With r²SCAN, we obtain for AsIPb2 (space group R3m, no. 160) (in the unit cell of Ca2AsI) a near-Fermi-level density of states (DOS, window half-width ≈ 0.2 eV) of 0.034 states/eV per atom.
With HSE, we obtain for AlB2P2As (space group Imm2) (at 5 GPa) a theoretical smallest direct gap of 0.964 eV.
With GGA-PBEsol, we obtain for LaLuO3 (space group P-6m2, no. 187) a directionally averaged long-wavelength refractive index of 1.935 and a signed birefringence (n_ε − n_ω) of 0.275.
Calculations on Ag3Al2InSe6 (space group I-4, no. 82) with r²SCAN yield an electron band mass of 0.14 m₀.
With GGA-PBEsol, we obtain for LaAuZn2In (space group F222) a unit-cell parameter c of 11.02 Å, a mass per unit volume of 9.289 g/cm^3, a mean NN distance of 2.691 Å and an average distance between In and its 4 nearest neighbours of 2.667 Å.
With LAK, we obtain for Ta2Ag (space group I4/mmm) a heat of formation of 0.26 eV atom⁻¹.
With PET-MAD-S 1.6 (machine-learned potential), we obtain for AlAsGa5N5 (space group P3m1, no. 156) an incompressibility of 151 GPa.
Calculations on TiRhSi (space group P63/mmc) with r²SCAN+D3(BJ) yield a cell volume per atom of 13.7 Å^3/atom.
With HSE, we obtain for KS2Sb (space group P-3m1, no. 164) a lowest zone-centre optic mode frequency (negative when imaginary) of -47.08 cm⁻¹.
With r²SCAN+D3(BJ), we obtain for S7SeSnW3 (space group P3m1, no. 156) a near-Fermi-level density of states (DOS, window half-width ≈ 0.4 eV) of 0.048 states/eV per atom.
With r²SCAN, we obtain for Ga2AsSb (space group R-3m) (on the lattice of Al2AsSb) a theoretical band gap E_g of 0.00 eV. Measurements on unstrained GaAs0.5Sb0.5 (alloy, F-43m) find a band gap of 0.81 eV.
With r²SCAN, we obtain for Mg3Y2Hf (space group P4/mmm) a mass per unit volume of 4.695 g/cm^3, a mean NN distance of 3.167 Å, a lattice parameter along the a axis of 3.633 Å, a unit-cell parameter c of 11.51 Å and an average of the 8 shortest interatomic distances from the Hf site of 3.059 Å.